Crystal, Space group, Case, Theory, Result
strontium aluminum telluride (SrAl2Te4), Fddd, (100) face, r2SCAN+rVV10, surface energy σ 0.45 J m-2
SrScSb, P4/nmm, -, r2SCAN+rVV10, magnetic moment per atom 0.58 μ_B/atom
Li2SnO3, C2/m, (131) surface, DFT-r2SCAN, surface energy σ 0.95 J m-2
Mn3Sc2Te3O18, R32, -, r2SCAN+rVV10, G-modulus 75 GPa; modulus of elasticity 191 GPa
rubidium thorium sulfide (RbThS2), R-3m, (10-14) face, DFT-r2SCAN, workfunction 1.84 eV
CoCuAl2, Cmme, -, DFT-r2SCAN, G-modulus 99 GPa; modulus of elasticity 247 GPa
ordered Mg0.8Zn0.2O, Cmcm, -, DFT-r2SCAN, formation enthalpy -2.66 eV atom⁻¹
magnesium hafnium nitride (MgHfN2), P3m1, H interstitial defect, DFT-r2SCAN, relaxation volume of one H interstitial 2.1 Å³; change in total cell magnetisation on addition of one hydrogen atom 0.00 μB
ordered BeGa1.25Al0.75O4, P-1, -, DD-r2SCANH with spin-orbit coupling, calculated E_gap 7.91 eV
YVRu2, Fm-3m, -, DFT-r2SCAN, G-modulus 54 GPa; modulus of elasticity 146 GPa
barium scandium tungsten oxide (Ba2ScWO6), Fm-3m, -, DFT-r2SCAN, density 7.27 g/cm³; ΔE vs. competing phases 28 meV atom⁻¹; cohesive energy 6.47 eV atom⁻¹; DOS at the Fermi level 0.27 per eV per atom
calcium lutetium hafnium selenide (CaLu2HfSe6), C2/m, Se vacancy, "the study of a defect (r2SCAN, against HSE06's band edges)", ΔEf of the defect at midgap under optimal growth conditions for its formation 1.24 eV